We ran DFT (r2SCAN) on rhombohedral CdSc₂HfO₆ in R3 and found that its volume is 12 Å³/atom.
We ran DFT (PBE) on tetragonal ScAlO in P4/nmm and found that its volume is 17 Å³/atom.